Simulation summary

When CoCuBi (F-43m) is calculated with PBEsol+DMFT, the maximum long-time d-shell magnetic moment in the paramagnetic phase is 1.223 μB, the instantaneous d-shell moment (maximum over sites) is 1.694 μB and the mass enhancement factor is 3.868.

When orthorhombic CrI2 is calculated with PBEsol+DMFT, the maximum long-time d-shell magnetic moment in the paramagnetic phase is 4.084 μB and the instantaneous d-shell moment (maximum over sites) is 4.149 μB.